Computed values

r²SCAN gives W2As3 (P21/m) a mean Bader charge on tungsten atoms of 0.76 e and a mean Bader charge on arsenic atoms of -0.51 e. r²SCAN predicts that Nb3FeRu2 (Cmmm) has a mean Bader charge on niobium atoms of 1.00 e, a mean Bader charge on iron atoms of -0.52 e and a mean Bader charge on ruthenium atoms of -1.23 e. r²SCAN predicts that MgMnSe2 (R-3m) has a mean Bader charge on magnesium atoms of 1.68 e, a mean Bader charge on manganese atoms of 1.22 e and a mean Bader charge on selenium atoms of -1.45 e. r²SCAN gives HfCu4In (F-43m) a mean Bader charge on hafnium atoms of 1.51 e, a mean Bader charge on copper atoms of -0.39 e and a mean Bader charge on indium atoms of 0.07 e. r²SCAN predicts that LaYRh4 (F-43m) has a mean Bader charge on lanthanum atoms of 1.33 e, a mean Bader charge on yttrium atoms of 1.67 e and a mean Bader charge on rhodium atoms of -0.75 e. r²SCAN predicts that MgCm2IrO6 (P21/c) has a mean Bader charge on magnesium atoms of 1.76 e, an average Bader charge of Cm of 2.13 e, a mean Bader charge on iridium atoms of 1.67 e and a mean Bader charge on oxygen atoms of -1.28 e. r2SCAN+rVV10 predicts that SrCa2MgBr8 (P2/m) has a mean Bader charge on strontium atoms of 1.60 e, a mean Bader charge on calcium atoms of 1.57 e, a mean Bader charge on magnesium atoms of 1.72 e and a mean Bader charge on bromine atoms of -0.81 e. r2SCAN+rVV10 predicts that LaAgSn2Te4 (P2/m) has a mean Bader charge on silver atoms of 0.26 e, a mean Bader charge on lanthanum atoms of 1.68 e, a mean Bader charge on tin atoms of 0.74 e and a mean Bader charge on tellurium atoms of -0.86 e.